First-principles data

When the bond-breaking step CH3CH2I* → CH2CH2I* + H* on fluorine-precovered molybdenum (110), 10.7 F nm⁻² (supercell area of 1.12 nm²) is calculated with optB88-vdW//rev-vdW-DF2 (remark: the same calculation in rev-vdW-DF2 missed its lab check on clean surfaces' barriers; the layer rearranges into a higher form than its reference, and a lower one may exist; an adsorbed state may be short-lived; the layer has a lower arrangement that the search missed; the barrier may be too high, as the path starts above the reactants' lowest state), the E_a,rev (from separately adsorbed products) is 1.05 eV.
We ran ωB97M-V/SMD//B3LYP-D4 on F⁻-mediated splitting of Si(GeH3)(OH)2-GeH3 (SiGe model cluster) at its Si–Ge bond under aqueous conditions (4 additional explicit H₂O, etchant at 1 mol L⁻¹, associative reaction path) (remark: this method missed its lab check) and found that its electronic energy of the entrance-channel complex relative to the separated-reactant asymptote is -57.6 kJ/mol, its electronic energy of the first transition state (Si-F bond formation) relative to the separated reactants is -38.6 kJ/mol, its electronic energy of the first intermediate (adduct) relative to the separated reactants is -53.4 kJ/mol, its electronic energy ΔE of the second TS (rupture of the Si–Ge bond) measured from the separated reactants is -43.6 kJ/mol, its INT2 electronic energy relative to infinitely separated reactants (bond broken, new substituent on the central atom) is -65.7 kJ/mol and its electronic energy of TS3 (H transfer) relative to the separated reactants is -40.2 kJ/mol.
When wurtzite CaO with 2 Zn for Ca in 16 formula units (one quasi-random cell, stress-free) is calculated with HSE06 on r2SCAN+rVV10 geometries (remark: not checked against measurements; the wurtzite cell's phonons weren't tested), the energy difference from the rocksalt polymorph is 104.7 meV per formula unit.
When the band of the Ge-Si stretch of Si bonded to three Cl and Ge (mixed with the symmetric Si-Cl stretch of Cl bonded to Si; skeletal bend at Si bonded to three Cl and Ge; one mode per cell) at the reacting site after the step SiCl2(g) + Cl* → SiCl3* (at a surface Ge atom next to Si) on Si(001)-(2×1):Cl surface (2.4 nm² surface cell) is calculated with rev-vdW-DF2 (remark: the product may have lower forms), the bond length averaged over the stretching bonds is 2.403 angstrom.
We ran LAK on r2SCAN geometries on an O atom (bonded to 4 Zn; 2.91 Å from the defect) at interstitial H (charge -1; as a hydroxyl; nearest metals Zn at 2.5 Å, In at 2.5 Å, Zn at 2.6 Å, In at 2.7 Å and Zn at 2.7 Å) in amorphous In-Zn mixed oxide with a molar In-to-Zn ratio of 1:3 (remark: such values missed their lab check; a learned potential made the glass; it may ionize in a larger cell; metals trap two of the electrons, and in HSE06 such forms are almost never as stable as charge +1) and found that its C_Q (e²qQ/h) of ¹⁷O is 2.60 MHz.
We ran DFT (r2SCAN) on TaN (P-62m) (ε phase, uniaxial tension along [0001], other stresses relaxed) (remark: past the first instability in r2SCAN) and found that its shortest interatomic distance d(Ta–N) at the highest stress for pairs that were neighbours before straining is 1.95 angstrom and its length of the longest original Ta–N bond at the stress maximum is 2.47 angstrom.
We ran HISS on an O vacancy near the a-Al2O3/ZnO(11-20) interface (in ZnO, 3.8 Å from interface 1, bonded to 4 Zn atoms) (remark: one site in one model; shallow levels aren't counted) and found that its stable charge state at the VBM of ZnO is 2 e and its equilibrium charge state with E_F at the conduction band edge of ZnO is 0.00 e.
We ran DFT (r2SCAN) on a single oxygen vacancy near the interface between (100)-oriented orthorhombic HfO2 and the amorphous SiO2 beneath it (5.0 Å into the amorphous SiO2 from interface 1, total charge +1, reaction: Si-H-Si → Si-Si + H on a nearby anion) (remark: one path at one site in one model; may include a change elsewhere in the stack; the end differs between HSE06 and r2SCAN; not checked against measurements) and found that its reverse activation energy is 0.30 eV and its ΔE_rxn is 1.23 eV.